| Formula | Symmetry | Theory | Maximum on-site magnetic moment [μ_B] | Saturation magnetisation μ_0M_s [T] | Energy of the lowest non-ferromagnetic order relative to the ferromagnetic state [meV per magnetic atom] |
|---|---|---|---|---|---|
| Cs2MnO3 | C2/c | r2SCAN+U | 2.65 | 0.00 | -56.1 |
| NbVF6 | P-1 | r2SCAN meta-GGA | 2.11 | 0.40 | 5 |